{"compound": "rhombohedral Li4Mg (0001) surface", "space_group": "R-3m, no. 166", "method": "DFT-r2SCAN", "surface energy [J/m²]": 0.5}
{"compound": "tetragonal Zr2TcAu", "space_group": "P4/mmm, no. 123", "method": "DFT-r2SCAN", "density [g/cm³]": 10.55, "energy above competing phases [meV/atom]": -5, "cohesive energy [eV/atom]": 5.81, "states at Fermi level [per eV per atom]": 0.71}
{"compound": "rhombohedral PtGe64", "space_group": "R-3m, no. 166", "method": "r²SCAN+rVV10", "bulk modulus [GPa]": 73}
{"compound": "monoclinic Bi2Ga4S9 (101) surface", "space_group": "P2_1/m, no. 11", "method": "HSE06, as a correction to r²SCAN+rVV10", "remark": "about 1.6 eV more on a face of like energy", "ionisation energy by HSE06 [eV]": 5.33, "electron affinity by HSE06 at the most stable face [eV]": 3.15}
{"compound": "rhombohedral Y2Rh3Ge (01-12) surface", "space_group": "R-3m, no. 166", "method": "DFT-r2SCAN", "surface energy [J/m²]": 1.6}
{"compound": "monoclinic Mg2In2Te5", "space_group": "C2, no. 5", "method": "DFT-r2SCAN", "bulk modulus [GPa]": 24}
{"compound": "Ag2GeS3", "space_group": "Cc", "method": "r²SCAN+rVV10", "density [g/cm³]": 5.07, "energy above competing phases [meV/atom]": -6, "cohesive energy [eV/atom]": 3.56, "experimental value": "Ag2GeS3 (orthorhombic, Cmc21): density 4.828 g/cm³ (calculated from lattice parameters, X-ray)"}
{"compound": "tetragonal TlInTe2", "space_group": "I4/mcm", "method": "DFT-HSE06", "calculated least direct gap [eV]": 1.08, "calculated band gap with spin-orbit coupling [eV]": 0.84, "experimental value": "band gap 0.86 eV (indirect)"}